We ran r²SCAN on interstitial Ca in Al4Ca [I4/mmm] (remark: not checked against measurements; a lower path may exist) and found that its migration volume ΔVm along [001] is 8.7 Å^3, its attempt frequency ν* along the c axis (Vineyard) is 7.9 THz and its magnitude of the imaginary frequency at the saddle point along c is 1.5 THz. We ran r²SCAN on Ni_Si-V_Si pair in nickel monosilicide [Pnma, #62] (remark: not checked against measurements; its lowest form is Ni vacancy plus 2 × Ni on Si's site; a lower path may exist; uses lower magnetic states in which it wasn't relaxed) and found that its migration volume ΔVm along [001] is 9.6 Å^3, its attempt frequency ν* along the c axis (Vineyard) is 0.20 THz and its magnitude of the imaginary frequency at the saddle point along c is 4.6 THz. When the Ni_i defect in dinickel silicide [Pnma, #62] is calculated with r²SCAN (remark: not checked against measurements), the migration volume for diffusion along [100] is 1.2 Å^3, the Vineyard attempt frequency along a is 1.0 THz and the magnitude of the imaginary frequency at the saddle point for migration along a is 2.0 THz. When the V_Ti defect in titanium disilicide [Fddd, #70] (with a the shortest axis and c the longest) is calculated with r²SCAN (remark: not checked against measurements), the saddle-point volume minus initial-state volume for a jump along b is 8.4 Å^3, the attempt frequency for hops along the b axis (Vineyard theory) is 31 THz and the unstable-mode frequency (magnitude) at the saddle point for diffusion along the b axis is 4.7 THz. When La_Si-V_Si pair in lanthanum disilicide [I41/amd, #141] is calculated with r²SCAN (remark: not checked against measurements; uses lower magnetic states in which it wasn't relaxed), the pressure derivative of the migration enthalpy, ∂Hm/∂p, for jumps within the basal plane is 10.3 Å^3, the ν* (Vineyard), ⊥ c is 86 THz and the absolute value of the imaginary vibrational frequency at the transition state for diffusion within the basal plane is 2.9 THz. We ran r²SCAN on aluminum–yttrium divacancy in YAl3 [P63/mmc, #194] (remark: not checked against measurements; a lower path may exist) and found that its pressure derivative of the migration enthalpy, ∂Hm/∂p, for jumps within the basal plane is 8.3 Å^3, its ν* (Vineyard), ⊥ c is 24 THz and its absolute value of the imaginary vibrational frequency at the transition state for diffusion within the basal plane is 2.6 THz. When interstitial Ir in Al3Ir [P63/mmc] is calculated with r²SCAN (remark: not checked against measurements; a lower path may exist; may depend on the cell's size; may not be converged with the cell's size; the crystal distorts easily, so it may depend on the cell), the migration volume ΔVm along [001] is -6.8 Å^3 and the magnitude of the imaginary frequency at the saddle point along c is 1.5 THz. When the V_Co defect in cobalt monosilicide [P213, #198] is calculated with r²SCAN (remark: not checked against measurements), the migration volume is 5.8 Å^3, the effective attempt frequency ν* from the Vineyard formula is 28 THz and the magnitude of the imaginary frequency at the saddle point is 4.5 THz. We ran r²SCAN on interstitial Zr in Zr4Al3 [P6/mmm] (remark: not checked against measurements; its lowest form is Zr on Al's site plus Al interstitial; a lower path may exist) and found that its pressure derivative of the migration enthalpy, ∂Hm/∂p, for jumps within the basal plane is -2.3 Å^3, its ν* (Vineyard), ⊥ c is 2.1 THz and its absolute value of the imaginary vibrational frequency at the transition state for diffusion within the basal plane is 1.8 THz. We ran r²SCAN on Hf_Si-V_Si pair in dihafnium silicide [I4/mcm, #140] (remark: not checked against measurements) and found that its migration volume ΔVm along [001] is 6.0 Å^3, its attempt frequency ν* along the c axis (Vineyard) is 93 THz and its magnitude of the imaginary frequency at the saddle point along c is 5.6 THz. When Al_Ti-V_Ti pair in TiAl2 [Cmmm, #65] (with the a axis shorter than b) is calculated with r²SCAN (remark: not checked against measurements; uses lower magnetic states in which it wasn't relaxed), the migration volume for diffusion along [100] is 4.2 Å^3, the Vineyard attempt frequency along a is 50 THz and the magnitude of the imaginary frequency at the saddle point for migration along a is 3.6 THz. When the V_Al defect in AlMo3 [Pm-3n, #223] is calculated with r²SCAN (remark: not checked against measurements), the migration volume is 5.9 Å^3, the effective attempt frequency ν* from the Vineyard formula is 1000 THz and the magnitude of the imaginary frequency at the saddle point is 2.9 THz.